Computed values

With r²SCAN+rVV10, we obtain for a gain peak (mostly the Si-H stretch of SiH bonded to Ge and two Si) in the infrared difference spectrum (after less before, reacting groups only, field normal to the surface, 20 cm-1 line width) of the step B2H6(g) → BH3* + BH3(g) (at two bonded surface atoms (bare Ge and bare Ge)) on (110)-oriented silicon with hydrogen surface termination outside the reaction site (simulation cell of 1.3 nm²) (remark: not checked against measurements; the product may have lower forms) an increase in I$_{IR}$ per cell, reported as one line of the same peak amplitude of 7.0 km/mol.

Calculations on a gain peak (mostly the umbrella of CH3 bonded to Si) in the infrared difference spectrum (after less before, reacting groups only, field normal to the surface, 20 cm-1 line width) of the step O-H* + SiMe3(OEt) → O-SiMe2(OEt)* + CH4 on amorphous SiO2 with 4.1 OH per nm² (1.5 nm² cell) with r²SCAN+rVV10 (remark: not checked against measurements; one small patch, and a learned potential made the glass; the product may have lower forms) yield an increase in I$_{IR}$ per cell, reported as one line of the same peak amplitude of 27 km/mol.

With r²SCAN+rVV10, we obtain for a gain peak (mostly the C-O stretch of CO bonded to Ni and Rh) in the infrared difference spectrum (after less before, reacting groups only, field normal to the surface, 20 cm-1 line width) of the step Ni(CO)4 → Ni(CO)3* + CO* on pristine Rh(111) slab (simulation cell of 1.0 nm²) (remark: not checked against measurements; the product may have lower forms) an increase in I$_{IR}$ per cell, reported as one line of the same peak amplitude of 92 km/mol.

With r²SCAN+rVV10, we obtain for a gain peak (mostly the O-H stretch of weakly hydrogen-bonded OH bonded to two Zn) in the infrared difference spectrum (after less before, reacting groups only, field normal to the surface, 20 cm-1 line width) of the step O-H* + O-MoO2Cl* → (O)2MoO2* + HCl (earlier: MoO2Cl2 binds at O-H and loses Cl as HCl) on amorphous InGaZnO4 with 6.9 OH per nm² (1.2 nm² cell) (remark: not checked against measurements; one small patch, and a learned potential made the glass; the product may have lower forms) an increase in I$_{IR}$ per cell, reported as one line of the same peak amplitude of 11 km/mol.